Calculated properties

Within DFT-r2SCAN, La5Pd5Cu2 (space group C2/m) is found to have a La 5d partial density of states at the Fermi level per eV per La atom of 0.87, a La 4f partial density of states at the Fermi level per eV per La atom of 0.085, a Pd 4d partial density of states at the Fermi level per eV per Pd atom of 0.12 and a Cu 3d partial density of states at the Fermi level per eV per Cu atom of 0.069.
ZnAu2Sb (space group C2/m, no. 12) was studied in DFT-r2SCAN, where its Drude plasma frequency equals 7.50 eV, its vF,rms equals 11.0 ×10⁵ m/s, its ρ·λ equals 10.2 ×10⁻¹⁶ Ω m², its ωp,min equals 6.64 eV, its plasma frequency along the direction where it is highest equals 7.96 eV and its ρ × λ (best axis) equals 9.07 ×10⁻¹⁶ Ω m².
Within r²SCAN+rVV10, C18H30CoN8O10 (space group P-1) is found to have an electron density-of-states effective mass of 6.0 m_e, an effective DOS Nc (T = 300 K) of 3.7e+20 cm^-3, an energy separation to the next conduction band of the same spin of 0.04 eV, a separation between the spin-up and spin-down conduction band minima of 0.07 eV, a density-of-states mass md* for holes of 17 m_e and an effective DOS Nv (T = 300 K) of 1.7e+21 cm^-3.
CuCs2H3 (space group P63/mmc, no. 194) was studied in r²SCAN+rVV10 shifted to the HSE06 gap, where its ordinary-ray index of refraction at a wavelength of 589 nm equals 1.94 and its refractive index at 589 nm for light polarized along c equals 1.93.
Cs2SeI4 (space group I4/mmm) was studied in r²SCAN+rVV10, where its Se–I nearest-neighbor distance equals 2.83 Å and its Cs–I nearest-neighbor distance equals 3.88 Å.
InBa3Se4Br (space group I4/mcm, no. 140) was studied in r²SCAN+rVV10, where its pressure derivative of the band gap equals -18.2 meV/GPa, its computed band-gap deformation potential dE_g/d ln V equals 0.68 eV, its computed aV (lowest direct gap) equals -0.92 eV and its bulk modulus −V(∂P/∂V) equals 37.4 GPa.
Sn3FeTi5 (space group Pbcm, no. 57) was studied in DFT-r2SCAN, where its ΔHf equals -0.37 eV/atom.
UCdLi2S4 (space group P2/m, no. 10) was studied in DFT-r2SCAN, where its occupied S 3p band center relative to the valence band maximum equals -3.20 eV.
Within r²SCAN+rVV10, C40H16Br2N8O2 (space group C2, no. 5) is found to have an EFG Vzz (O) of 14.8 ×10²¹ V/m², a η of the EFG at O of 0.63, a magnitude of e²qQ/h at the O site of 9.15 MHz, a frequency of the uppermost O NQR line of 2.57 MHz, an EFG Vzz (Br) of 73.3 ×10²¹ V/m² and a η of the EFG at Br of 0.14.
Within r²SCAN+SOC, C14H13N3O (space group P21, no. 4) is found to have a spin-splitting energy ΔE (VB) of 0.00 meV and a spin splitting ΔCB of 0.00 meV.
alluaudite-type NaMn3H2P3O12 was studied in r²SCAN+U, where its elastic modulus c44 equals 34.6 GPa, its elastic modulus c55 equals 47.3 GPa, its elastic modulus c66 equals 39.3 GPa, its elastic modulus c15 equals 1.6 GPa, its elastic modulus c25 equals 2.5 GPa and its elastic modulus c35 equals -9.2 GPa.
Rh3Fe (space group Cmmm, no. 65) was studied in DFT-r2SCAN, where its average QTAIM atomic volume of Fe equals 10.3 Å^3 and its average QTAIM atomic volume of Rh equals 14.5 Å^3.
Ag4Pt4Pd (space group I4/mmm, no. 139) was studied in DFT-r2SCAN, where its interband imaginary permittivity ε″ at 0.5 eV equals 73, its interband imaginary permittivity ε″ at 0.75 eV equals 41, its interband imaginary permittivity ε″ at 1 eV equals 33, its interband imaginary permittivity ε″ at 1.25 eV equals 29, its interband imaginary permittivity ε″ at 1.5 eV equals 25 and its interband imaginary permittivity ε″ at 2 eV equals 18.
RhNiAs (space group P4/nmm, no. 129) was studied in DFT-r2SCAN, where its Drude plasma frequency equals 3.32 eV, its vF,rms equals 6.43 ×10⁵ m/s, its ρ·λ equals 29.3 ×10⁻¹⁶ Ω m², its ωp,min equals 2.89 eV, its plasma frequency along the direction where it is highest equals 3.52 eV and its ρ × λ (best axis) equals 26.2 ×10⁻¹⁶ Ω m².
MoLa2O6 (space group I41/acd, no. 142) was studied in DFT-r2SCAN, where its electron eff. mass (ab plane) equals 2.1 m_e.
Within DFT-r2SCAN, Ca3RuGa3Ge2 (space group P-62m) is found to have a reflectance at a wavelength of 450 nm of 49 %, a reflectance at a wavelength of 550 nm of 49 %, a reflectance at a wavelength of 633 nm of 48 % and a reflectance at a wavelength of 650 nm of 47 %.
Pt3Ti2Sc (space group P2/m, no. 10) was studied in DFT-r2SCAN, where its (ρλ)_max (worst transport axis) equals 35.6 ×10⁻¹⁶ Ω m².
BiGaMg2 (space group P4/mmm, no. 123) was studied in DFT-r2SCAN, where its volume-normalised absorption cross-section of a small spherical particle in water over 400–700 nm equals 11 μm²/μm³ and its volume-normalised absorption cross-section of a small spherical particle in water over 700–1350 nm equals 3.3 μm²/μm³.
KGe3TaO9 (space group P-6c2, no. 188) was studied in DFT-r2SCAN, where its electron eff. mass (ab plane) equals 0.85 m_e and its me* along c equals 0.40 m_e.
Sn3In12Mg (space group P4/mmm, no. 123) was studied in DFT-r2SCAN, where its average QTAIM atomic volume of Mg equals 8.9 Å^3, its average QTAIM atomic volume of In equals 26.8 Å^3 and its average QTAIM atomic volume of Sn equals 28.7 Å^3.
Within DFT-r2SCAN, PuNa2O2Cl4 (space group C2/m, no. 12) is found to have an energy above the hull (EAH) of 33 meV atom⁻¹, an energy of cohesion of 3.94 eV/atom, a density ρ of 3.68 g/cc and a spin-orbit-corrected formation energy per atom of -2.162 eV/atom.
SrCa2SnH2 (space group Cmcm) was studied in DFT-r2SCAN, where its ΔHf equals -0.72 eV/atom.
Within DFT-r2SCAN, Ti2Co3In (space group P4/mmm) is found to have a N(EF) of 0.34 per eV per atom.
C4H6ClLiO6 (space group P-1, no. 2) was studied in r²SCAN+rVV10, where its EFG Vzz (Li) equals 0.04 ×10²¹ V/m², its η of the EFG at Li equals 0.87, its magnitude of e²qQ/h at the Li site equals 0.039 MHz, its frequency of the uppermost Li NQR line equals 0.022 MHz, its EFG Vzz (Cl) equals -1.62 ×10²¹ V/m² and its η of the EFG at Cl equals 0.90.